| Formula | Symmetry | System | Theory | Remark | Result |
|---|---|---|---|---|---|
| 2H-TaS₂ | P6₃/mmc | 2D slab, 1 ML | LDA | doubtful: it includes the strain energy of another functional's geometry | ΔHf -1.2 eV atom⁻¹ |
| TiTaW₂ | Cmm2 | (010) face, 6.9 Å thick | PBE | - | mean nearest-neighbor separation 2.722 Å; film thickness t from the outermost nuclear positions 4.667 Å; shortest interatomic contact 2.700 Å |